WMoReS6 (tungsten molybdenum rhenium sulfide), atomically thin sheet, +2.4% in-plane uniaxial strain perpendicular to the shortest lattice vector, other dimensions fixed; PET-OMat-S (machine-learned potential); strain energy per atom 6.490 meV/atom; σ2D (uniaxial, tensile positive) 2.828 N/m
ordered ZnSe0.875Te0.125 (R3m, no. 160); PET-OMat-S (machine-learned potential); C44 23.05 GPa
α-LiAlO2; WC; calculated lowest direct band-gap energy E_dir 6.503 eV
CuZnInSb2 (copper zinc indium antimonide) (Pmmm, no. 47); DFT (PBEsol) (remark: doubtful); DOS(EF) 0.457 states/eV per atom